We ran r2SCAN+rVV10 on tetragonal (P42/nmc) ZrO₂:Sr with Sr at a cation-site fraction of 6.25% and compensating V_O at an O-site fraction of 3.12% (clamped to the polar phase's (001) plane at -2% biaxial strain, in its own lowest orientation, one quasi-random Zr30Sr2O62 cell) and found that its average dynamical charge of Sr, Born (transverse) is 2.57 e, its average dynamical charge of Zr, Born (transverse) is 5.41 e and its average dynamical charge of O, Born (transverse) is -2.70 e.
We ran r2SCAN+rVV10 on tetragonal (P42/nmc) ZrO₂:Sr with Sr at a cation-site fraction of 3.12% and compensating V_O at an O-site fraction of 1.56% (clamped to the polar phase's (111) plane at +2% biaxial strain, in its own lowest orientation, one quasi-random Zr31SrO63 cell) (remark: the tetragonal cell is distorted, and is tetragonal only on average) and found that its average dynamical charge of Sr, Born (transverse) is 2.63 e, its average dynamical charge of Zr, Born (transverse) is 5.36 e and its average dynamical charge of O, Born (transverse) is -2.68 e.